Simulation summary

Calculations on S-decorated asymmetric Σ75 (3 4̄ 0)/(2 1̄1 10) GB (52.2°) in fcc Cu (lowest configuration found in the search, areal density 4.17 solute atoms/nm²) with DFT-r2SCAN (remark: the solute changed the boundary's structure; a lower structure may exist) yield a minimum S-Cu distance of 2.21 Å, an avg. Bader charge (S solutes) of -0.77 e and a mean volume of the Voronoi polyhedra centred on solute sulfur atoms of 13.6 Å^3.